the reaction SiN(C(CH3)(NCH3))(CH3)* → Me-amd* + Si* on Si-terminated CoSi2(111), Me-amd: N,N'-dimethylacetamidinate by harmonic transition-state theory on r2SCAN+rVV10//rev-vdW-DF2 (remark: the same calculation in rev-vdW-DF2 missed its lab check on barriers) → log10 k_fwd (s⁻¹) at 200 °C -7.7, log10 k_fwd (s⁻¹) at 300 °C -3.8, log10 k_fwd (s⁻¹) at 400 °C -1.2, log10 of the reverse rate constant in s⁻¹ at 300 °C, per site at unit coverages 0.5
Al(CH₃)₂BrCl(ads) → Al(CH₃)₂Br(ads) + Cl(ads) on Al-terminated γ-TiAl(110) by harmonic transition-state theory on RPBE//rev-vdW-DF2 (remark: no saddle, as the path falls straight to the products) → log10 k_fwd (s⁻¹) at 200 °C 2.2, log10 k_fwd (s⁻¹) at 300 °C 3.9, log10 k_fwd (s⁻¹) at 400 °C 5.1, log10 of the reverse rate constant in s⁻¹ at 300 °C, per site at unit coverages 5.9